Simulation summary

r²SCAN on HSE06 geometries predicts that Mg on Ti's site next to interstitial H in anatase TiO2 (space group I41/amd) (charge 0, spin 1/2, about Cs symmetry, nucleus: Ti with 6 O at 1.84 to 2.06 Å, 2.06 Å from the atom with the most spin, the lower in isotropic coupling's size of 2 such) (remark: this charge is never the stable one; in a test radical the isotropic part was over 25% off the all-electron value) has a ⁴⁷Ti isotropic hyperfine coupling constant of 5.01 MHz and an axial component of the ⁴⁷Ti hyperfine tensor, (A∥ − a_iso)/2 of -0.23 MHz. r²SCAN on HSE06 geometries gives an Os-for-Ti substitution in tetragonal TiSrO₃ (space group No. 140) (charge +3, spin 1/2, about C1 symmetry, nucleus: Ti with 6 O at 1.86 to 2.11 Å, 4.0 Å from the atom with the most spin, mean of 2 alike) (remark: hardly checked against measurements for such a metal; some of the distortion may be the host's own; in a test radical the isotropic part was over 25% off the all-electron value) a ⁴⁷Ti isotropic hyperfine coupling constant of 0.78 MHz and an axial component of the ⁴⁷Ti hyperfine tensor, (A∥ − a_iso)/2 of -0.06 MHz.